DFT results

amorphous InGaZnO4, Ga atom (neighbours O at 1.85, 1.87 and 1.92 Å; H at 1.60 Å; nearest metal Ga at 2.97 Å; 1.6 Å from the defect) at interstitial H (charge -1; as H on metal; nearest metals Ga at 1.6 Å, Zn at 2.0 Å, Ga at 2.8 Å, In at 3.0 Å and Ga at 3.3 Å) | HSE06 ΔSCF on r2SCAN geometries (remark: not checked against measurements; a learned potential made the glass; usually not the lowest form at this charge; includes a lasting rearrangement of the glass; without the cell's charged background, about 0.2 eV higher per unit of positive charge) | Ga 2p binding energy relative to the average for gallium in the defect-free film 0.02 eV